First-principles data

Compound	Symmetry	Case	Theory	Result
SnGeSiN<sub>4</sub>	Pm, monoclinic	(100)-plane biaxial strain: -1.5%	SevenNet-l3i5 (machine-learned potential)	energy relative to the unstrained cell 4.145 meV/atom; mean in-plane stress, positive in tension -3.323 GPa
Hf<sub>3</sub>TaS<sub>6</sub>Se<sub>2</sub>	-	2D form, in-plane strain: +3%, biaxial	PBE+rVV10L	work function 5.15 eV
HfNiGe<sub>2</sub>Si<sub>2</sub>	C2, monoclinic	lattice parameters set to TiNiGe<sub>2</sub>Si<sub>2</sub> values	GGA-PBEsol	mean distance to the nearest neighbour 2.566 Å; mean distance from the Hf site to its 10 nearest neighbours 2.673 Å
TiWAl<sub>6</sub>	P4/mmm, tetragonal	(001)-plane biaxial strain: -1.6%	GGA-PBE	lowest optical phonon at the zone centre (negative if imaginary) 131.7 cm⁻¹